Simulation summary

compound  space group  case  functional  remark  result
gallium monoarsenide (GaAs)  F$\bar{4}$3m  C_As at the (111) CTB, a rotation twin, charge -1, relative to its site in the bulk on the polar fault's lower-energy side  r²SCAN (VASP)  not checked against measurements; uncertain by about 0.005 eV from the potential step across the fault  site energy at 1.2 Å from the fault center toward the cation face (hexagonal stacking) 0.047 eV; site energy at 2.1 Å from the fault center toward the anion face (cubic stacking) 0.017 eV; E$_{site}$ at d = 4.5 Å from the fault center (cation-face side, cubic layer) 0.003 eV; site energy at 5.3 Å from the fault center toward the anion face (cubic stacking) -0.002 eV
SiC  F-43m  interstitial Na at the intrinsic stacking fault on (111), charge +1, relative to its lowest site in the bulk on the polar fault's lower-energy side  r²SCAN (VASP)  not checked against measurements; uncertain by about 0.01 eV from the potential step across the fault  relative energy of the site coordinated by 4 Si and 6 C atoms, 11.0 Å from the fault centre towards the cation-terminated face 0.398 eV; relative energy of the site coordinated by 4 Si and 6 C atoms, 13.5 Å from the fault centre towards the cation-terminated face 0.400 eV; site energy at 13.5 Å from the fault center toward the anion face, next to 4 C 0.246 eV
elemental silicon (Si)  Fd$\bar{3}$m  substitutional Se on the Si site at the (111) extrinsic stacking fault, charge 0, relative to its site in the bulk  r²SCAN (VASP)  not checked against measurements  site energy at 1.2 Å from the fault center (cubic stacking) -0.078 eV; site energy at 2.0 Å from the fault center (hexagonal stacking) 0.060 eV; site energy at 4.3 Å from the fault center (hexagonal stacking) 0.045 eV; site energy at 5.1 Å from the fault center (cubic stacking) -0.109 eV; site energy at 13.8 Å from the fault center (cubic stacking) 0.007 eV
germanium (Ge)  Fd$\bar{3}$m  Sn_Ge at the (111) CTB, charge 0, relative to its site in the bulk  r²SCAN (VASP)  not checked against measurements  site energy at 1.2 Å from the fault center (hexagonal stacking) -0.032 eV; site energy at 2.1 Å from the fault center (cubic stacking) -0.013 eV; site energy at 4.5 Å from the fault center (cubic stacking) 0.000 eV; site energy at 5.3 Å from the fault center (cubic stacking) 0.001 eV
gallium(III) antimonide (GaSb)  F$\bar{4}$3m  Si_Sb at the (110) APB, charge -1, relative to its site in the bulk  r²SCAN (VASP)  not checked against measurements  E$_{site}$ at d = 1.2 Å from the fault center (neighbors: 3 Ga, 1 Sb) -0.114 eV; site energy ΔE for 4-fold Ga coordination, 3.2 Å from the central plane of the planar defect 0.025 eV; site energy ΔE for 4-fold Ga coordination, 5.4 Å from the central plane of the planar defect -0.003 eV
elemental ruthenium (Ru)  Fm$\bar{3}$m  substitutional Pt on the Ru site at the (111) intrinsic stacking fault, relative to its site in the bulk  RPBE on rescaled r²SCAN geometries (VASP)  not checked against measurements  site energy at 1.1 Å from the fault center (hexagonal stacking) 0.413 eV; site energy at 3.2 Å from the fault center (cubic stacking) 0.098 eV; site energy at 5.4 Å from the fault center (cubic stacking) -0.027 eV
aluminium (Al)  Fm$\bar{3}$m  substitutional P on the Al site at the (111) intrinsic stacking fault, relative to its site in the bulk  RPBE on rescaled r²SCAN geometries (VASP)  not checked against measurements  site energy at 1.2 Å from the fault center (hexagonal stacking) -0.088 eV; site energy at 3.5 Å from the fault center (cubic stacking) -0.030 eV